At the RPBE level, PtNiSi2 (Pmn21) shows a density of states within about 0.2 eV of the Fermi level of 0.303 states/eV per atom.
According to LDA (VWN), a sheet of TaTe2 (P63/mmc) (1 layer) has a density of states within about 0.2 eV of the Fermi level of 1.033 states/eV per atom.
At the PBEsol level, Ga1 Li2 Rh1 (F-43m, no. 216) shows a density of states within about 0.2 eV of the Fermi level of 0.327 states/eV per atom and a mean Fermi velocity of 7.820 10⁵ m/s.
At the PBEsol level, a (100) film of TiSi2 (about 7 Å thick, with Ta for the outermost Ti) shows a density of states within about 0.2 eV of the Fermi level of 0.627 states/eV per atom.